crystal  method  remark  static dielectric constant
non-crystalline Hf–Zr–La–Y–O–N (23.1 at.% Hf, 6.3 at.% Zr, 4.8 at.% La, 3 at.% Y, 47.1 at.% O and 15.7 at.% N)  r²SCAN  a learned potential made the glass  25.2
non-crystalline Ta–Al–O (20.6 at.% Ta, 11.1 at.% Al and 68.3 at.% O)  r²SCAN  a learned potential made the glass  15.0
non-crystalline Si–Ge–Al–O (27.6 at.% Si, 4 at.% Ge, 2 at.% Al and 66.3 at.% O)  r²SCAN  a learned potential made the glass  4.05
amorphous Ta78Hf13Si9 oxide  r²SCAN  a learned potential made the glass  14.8
non-crystalline Si–Sr–O (26.7 at.% Si, 9.9 at.% Sr and 63.4 at.% O)  r²SCAN  a learned potential made the glass  6.74
non-crystalline GeAs$_{2}$Se$_{2}$  r²SCAN  a learned potential made the glass  11.7
non-crystalline Si–Y–O (27.9 at.% Si, 6.5 at.% Y and 65.6 at.% O)  r²SCAN  a learned potential made the glass  5.88
amorphous Nb62Ti20Si7Te11 oxide  r²SCAN  a learned potential made the glass  21.5
non-crystalline Hf–Ti–Al–O (21.6 at.% Hf, 6.5 at.% Ti, 6.2 at.% Al and 65.6 at.% O)  r²SCAN  a learned potential made the glass  20.5
non-crystalline Si–Al–O (30.5 at.% Si, 3.4 at.% Al and 66.1 at.% O)  r²SCAN  a learned potential made the glass  3.98
non-crystalline SiTe (atomic ratio Si:Te = 42:58)  r²SCAN  a learned potential made the glass  10.9
amorphous Zr67La25Ta8 oxide  r²SCAN  a learned potential made the glass  23.5